DFT results

Task: estimate the DFT-PBE result for the (110) surface of Na2LiGaAs2 (Cmce, no. 64) (slab thickness = 4.6 Å).
Answer: mean distance to the nearest neighbour 2.620 Å, distance between the film's outermost nuclei 3.483 Å and shortest distance between two atoms 2.375 Å

Task: estimate the DFT-PBEsol result for the (110) surface of W6Mo (C2/m) (4.3 Å film).
Answer: mean distance to the nearest neighbour 2.493 Å, distance between the film's outermost nuclei 3.087 Å and shortest distance between two atoms 2.462 Å

Q: What does DFT-PBE give for the (001) surface of orthorhombic NiGe (Pnma, no. 62) (slab thickness = 8.8 Å)?
A: The mean distance to the nearest neighbour is 2.365 Å, the distance between the film's outermost nuclei is 7.667 Å and the shortest distance between two atoms is 2.353 Å.

Task: estimate the DFT-PBEsol result for the (100) surface of ZrSiTe (P4/nmm) (9.3 Å film).
Answer: mean distance to the nearest neighbour 2.730 Å, distance between the film's outermost nuclei 7.818 Å and shortest distance between two atoms 2.498 Å

Q: What does DFT-PBE give for the (11-20) surface of ordered Ga0.4Al0.6As0.8Sb0.2 (R3m, no. 160) (slab thickness = 6.2 Å)?
A: The mean distance to the nearest neighbour is 2.498 Å, the distance between the film's outermost nuclei is 4.998 Å and the shortest distance between two atoms is 2.452 Å.

Q: What does DFT-PBEsol give for the (11-20) surface of SrCaO2 (P-6m2) (3.4 Å film)?
A: The mean distance to the nearest neighbour is 2.229 Å, the distance between the film's outermost nuclei is 1.934 Å and the shortest distance between two atoms is 2.195 Å.

Task: estimate the DFT-PBEsol result for the (010) surface of VMnB2 (Amm2, no. 38) (slab thickness = 4.5 Å) (remark: doubtful).
Answer: mean distance to the nearest neighbour 1.932 Å, distance between the film's outermost nuclei 2.881 Å and shortest distance between two atoms 1.709 Å

Q: What does DFT-PBE give for the (001) surface of C54 TiGe2 (Fddd, no. 70) (slab thickness = 8.8 Å)?
A: The mean distance to the nearest neighbour is 2.620 Å, the distance between the film's outermost nuclei is 6.796 Å and the shortest distance between two atoms is 2.583 Å.

Task: estimate the DFT-PBE result for the (11-20) surface of BAlSb2 (R3m) (8.1 Å film).
Answer: mean distance to the nearest neighbour 2.375 Å, distance between the film's outermost nuclei 7.248 Å and shortest distance between two atoms 2.267 Å

Q: What does DFT-PBEsol give for the (010) surface of Mg3ZnO4 (C2/m) (6.0 Å film)?
A: The mean distance to the nearest neighbour is 1.994 Å, the distance between the film's outermost nuclei is 4.522 Å and the shortest distance between two atoms is 1.978 Å.

Q: What does DFT-PBEsol give for the (001) surface of fcc Ir (slab thickness = 11.5 Å)?
A: The mean distance to the nearest neighbour is 2.662 Å, the distance between the film's outermost nuclei is 9.410 Å and the shortest distance between two atoms is 2.638 Å.

Q: What does DFT (LDA) give for the (11-20) surface of GaAlO3 (R3c, no. 161) (slab thickness = 9.7 Å)?
A: The mean distance to the nearest neighbour is 1.843 Å, the distance between the film's outermost nuclei is 9.226 Å and the shortest distance between two atoms is 1.744 Å.

Task: estimate the DFT-PBE result for the (010) surface of příbramite (CuSbSe2) (slab thickness = 8.1 Å).
Answer: mean distance to the nearest neighbour 2.439 Å, distance between the film's outermost nuclei 6.831 Å and shortest distance between two atoms 2.372 Å

Task: estimate the DFT-PBEsol result for the (11-20) surface of ordered In0.5Al0.5N (P3m1, no. 156) (slab thickness = 8.3 Å).
Answer: mean distance to the nearest neighbour 1.919 Å, distance between the film's outermost nuclei 7.005 Å and shortest distance between two atoms 1.810 Å

Q: What does DFT-PBE give for a (11-20) slab of CaSi2 (≈8 Å thick, Ca → Sr substitution at the outermost Ca sites)?
A: The mean distance to the nearest neighbour is 2.651 Å, the height between the outermost atoms is 6.517 Å and the distance from a replaced site to the nearest atom of the rest of the film is 3.293 Å.

Q: What does r2SCAN+D3(BJ) give for a two-dimensional structure of Hf3SSe5 (Cm, no. 8) (2 layers thick)?
A: The mean distance to the nearest neighbour is 2.622 Å, the height between the outermost atoms is 9.349 Å and the mean spacing of the layers is 6.195 Å.

Q: What does DFT-PBEsol give for the (001) surface of CoCu3 (Cmcm, no. 63) (slab thickness = 7.0 Å)?
A: The mean distance to the nearest neighbour is 2.398 Å, the distance between the film's outermost nuclei is 5.241 Å and the shortest distance between two atoms is 2.236 Å.

Task: estimate the DFT-PBEsol result for the (100) surface of RuNi3 (Pmmn, no. 59) (slab thickness = 4.1 Å).
Answer: mean distance to the nearest neighbour 2.413 Å, distance between the film's outermost nuclei 2.095 Å and shortest distance between two atoms 2.393 Å

Q: What does DFT-PBEsol give for the (11-20) surface of Ru2N (R-3m) (4.1 Å film)?
A: The mean distance to the nearest neighbour is 1.852 Å, the distance between the film's outermost nuclei is 4.043 Å and the shortest distance between two atoms is 1.818 Å.

Q: What does PBE+D3(BJ) give for a two-dimensional structure of ordered In0.75Ga0.25Se (Cm, no. 8) (1 layer thick)?
A: The mean distance to the nearest neighbour is 2.587 Å, the height between the outermost atoms is 5.371 Å, the lattice constant a is 3.948 Å and the lattice constant b is 6.852 Å.

Task: estimate the DFT-PBE result for the (001) surface of PdBiSb (P-1, no. 2) (slab thickness = 19.0 Å).
Answer: mean distance to the nearest neighbour 2.790 Å, distance between the film's outermost nuclei 17.01 Å and shortest distance between two atoms 2.719 Å

Q: What does DFT-r2SCAN give for the (010) surface of monoclinic Ba2BiTaO6 (slab thickness = 6.1 Å)?
A: The mean distance to the nearest neighbour is 2.105 Å, the distance between the film's outermost nuclei is 4.915 Å and the shortest distance between two atoms is 1.843 Å.

Q: What does DFT-PBEsol give for the (100) surface of TaMoGe2Si2 (C2/m, no. 12) (slab thickness = 12.2 Å)?
A: The mean distance to the nearest neighbour is 2.613 Å, the distance between the film's outermost nuclei is 10.81 Å and the shortest distance between two atoms is 2.523 Å.

Q: What does DFT-PBEsol give for a (110) slab of YNbPd (≈9 Å thick, Pd → Ag substitution at the outermost Pd sites)?
A: The mean distance to the nearest neighbour is 2.760 Å, the height between the outermost atoms is 7.575 Å and the distance from a replaced site to the nearest atom of the rest of the film is 2.789 Å.

Q: What does DFT-r2SCAN give for the (110) surface of CsCl-type MgSc (slab thickness = 15.1 Å)?
A: The mean distance to the nearest neighbour is 3.089 Å, the distance between the film's outermost nuclei is 13.01 Å and the shortest distance between two atoms is 3.045 Å.

Q: What does DFT-PBE give for the (101) surface of Ta2Si (I4/mcm, no. 140) (slab thickness = 5.9 Å)?
A: The mean distance to the nearest neighbour is 2.575 Å, the distance between the film's outermost nuclei is 4.230 Å and the shortest distance between two atoms is 2.514 Å.

Q: What does DFT-r2SCAN give for the (10-10) surface of C14 CaMg2 (slab thickness = 10.8 Å)?
A: The mean distance to the nearest neighbour is 3.228 Å, the distance between the film's outermost nuclei is 9.086 Å and the shortest distance between two atoms is 3.062 Å.

Q: What does DFT-PBEsol give for the (001) surface of Ru2Si (Pnma, no. 62) (slab thickness = 11.1 Å)?
A: The mean distance to the nearest neighbour is 2.415 Å, the distance between the film's outermost nuclei is 9.591 Å and the shortest distance between two atoms is 2.327 Å.

Q: What does DFT-PBEsol give for the (11-20) surface of ordered In0.4Al0.6As (R3m, no. 160) (slab thickness = 8.3 Å)?
A: The mean distance to the nearest neighbour is 2.493 Å, the distance between the film's outermost nuclei is 7.172 Å and the shortest distance between two atoms is 2.430 Å.

Q: What does DFT-PBE give for the (11-20) surface of SnGe2Se2Te (P3m1, no. 156) (slab thickness = 8.3 Å)?
A: The mean distance to the nearest neighbour is 2.677 Å, the distance between the film's outermost nuclei is 6.529 Å and the shortest distance between two atoms is 2.555 Å.

Task: estimate the DFT-PBEsol result for the (001) surface of MgSnO3 (C2/m, no. 12) (slab thickness = 6.0 Å).
Answer: mean distance to the nearest neighbour 1.978 Å, distance between the film's outermost nuclei 4.575 Å and shortest distance between two atoms 1.920 Å

Task: estimate the DFT-PBEsol result for the (10-10) surface of C14 ScMn2 (P63/mmc, no. 194) (slab thickness = 8.4 Å) (remark: doubtful).
Answer: mean distance to the nearest neighbour 2.415 Å, distance between the film's outermost nuclei 7.182 Å and shortest distance between two atoms 2.149 Å